DFT results

* ScBC (space group P-6m2): r²SCAN+rVV10 crystal density 4.22 g/cm3, cohesive energy per atom 6.78 eV atom⁻¹, total DOS at the Fermi energy 0.093 per eV per atom